Simulation summary

Calculations on BaNbMnBi2 [I-4m2, #119] with MS2 yield an electronic density of states near the Fermi level (within about 0.2 eV) of 0.494 states/eV per atom, a spin polarization around the Fermi energy of -56.70 % and a maximum atom-resolved spin moment of 3.534 μ_B.

Calculations on Sr2TiRuO6 [I4/m] (-3.6% biaxial strain in the (100) plane) with optB88-vdW yield an electronic density of states near the Fermi level (within about 0.2 eV) of 0.395 states/eV per atom, a spin polarization around the Fermi energy of -21.10 % and a maximum atom-resolved spin moment of 0.972 μ_B.

With vdW-DF, we obtain for Li2Zn2AlSb [R3m, #160] an electronic density of states near the Fermi level (within about 0.2 eV) of 0.250 states/eV per atom.

Calculations on PbAs [P-6m2, #187] with DFT-PBE yield an electronic density of states near the Fermi level (within about 0.2 eV) of 0.627 states/eV per atom and an average band velocity magnitude at E_F of 8.902 10⁵ m/s.

With revTPSS, we obtain for CuMg4P3 [P-6m2] (at 1 GPa) an electronic density of states near the Fermi level (within about 0.2 eV) of 0.312 states/eV per atom.

With DFT-PBE, we obtain for Nb6BiSb [Pm-3] (remark: doubtful) an electronic density of states near the Fermi level (within about 0.2 eV) of 0.426 states/eV per atom.

Calculations on SiMoN2 [P3m1, #156] with LAK yield an electronic density of states near the Fermi level (within about 0.2 eV) of 0.107 states/eV per atom.

Calculations on Au2Bi [Fd-3m] with WC yield an electronic density of states near the Fermi level (within about 0.2 eV) of 0.225 states/eV per atom.